Computed values

Q: What does DFT-r2SCAN give for the point defect Pb_In (next to 1 In, 1 S and 2 Se) in a sheet of ordered In0.75Ga0.25Se0.75S0.25 (with 16.7% lead)?
A: The WF is 4.74 eV.

Q: What does DFT (LDA) give for a (110) slab of TiO2 (≈13 Å thick, O → S substitution at the outermost O sites)?
A: The WF is 5.99 eV.

Task: estimate the DFT-PBE result for the (11-20) surface of Ti3NbAl2C2 in P3m1 (6.1 Å film).
Answer: WF 3.32 eV

Q: What does TPSS give for the point defect Bi_W (site 1 of 2) in a sheet of W2MoS6 (with 25% bismuth)?
A: The WF is 5.61 eV.

Q: What does DFT-r2SCAN give for the (10-10) surface plane of C14 Mg2Y (d_slab = 10.4 Å)?
A: The WF is 3.43 eV.

Task: estimate the DFT-r2SCAN result for the (1 0 0) surface plane of TiNiGeSi in Pmn2_1 (d_slab = 7.7 Å).
Answer: WF 4.35 eV

Q: What does r2SCAN+D3(BJ) give for the (0001) surface plane of hexagonal close-packed Lu (d_slab = 8.0 Å)?
A: The WF is 3.38 eV.
In the lab, Lu (P63/mmc) shows a work function of 3.14 eV (thermionic).

Q: What does optB88-vdW give for the (0 0 1) surface plane of Sn4Ge3 in C2/m (d_slab = 6.1 Å)?
A: The WF is 4.04 eV.

Q: What does DFT-PBEsol give for the (1 1 0) surface plane of LaNiSi in I4_1md (d_slab = 4.4 Å)?
A: The WF is 2.96 eV.

Task: estimate the r2SCAN+D3(BJ) result for the (0 0 1) surface plane of C54-TiSi2 (d_slab = 10.6 Å).
Answer: WF 3.70 eV
In experiments on TiSi2 (Fddd), the work function is 4 eV (approximate mid-value of reported values).

Q: What does PBE+D3(BJ) give for an isolated sheet of ZrSe3 in P2_1/m (layer count 2)?
A: The WF is 5.15 eV.

Task: estimate the DFT-PBE result for the (1 0 0) surface plane of CoPtNi in Imm2 (d_slab = 4.0 Å).
Answer: WF 4.72 eV

Q: What does DFT-r2SCAN give for a (101) slab of Th2Al (≈9-Å-thick layer)?
A: The WF is 3.18 eV.

Task: estimate the DFT-PBE result for the (1 0 0) surface plane of ordered NiGe0.5Si0.5 in P2_1 (d_slab = 4.7 Å).
Answer: WF 4.55 eV

Q: What does PW91 give for the (001) surface of rock-salt InAs in Fm-3m (16.9 Å film)?
A: The WF is 4.55 eV.
Measurements on InAs (zincblende, F-43m) find a work function of 4.55 eV.

Q: What does DFT-PBEsol give for the (100) surface of CuMnAs in P4/nmm (5.3 Å film) (remark: not the ground state)?
A: The WF is 4.53 eV.